Crystal & Space group & Method & Calculated energy gap [eV] \\
\hline
Li$_{2}$MgSeSiTe$_{3}$ & Pc, monoclinic & DFT-HSE06 & 2.54 \\
In$_{3}$S$_{8}$SiTl$_{3}$ & Cc, monoclinic & r2SCAN+rVV10 & 2.33 \\
Mn$_{3}$O$_{8}$Zn$_{2}$ & P6$_{3}$mc, hexagonal & DFT-HSE06 & 2.98 \\
O$_{4}$TeZn & Pbcn, orthorhombic & DFT-HSE06 & 2.49 \\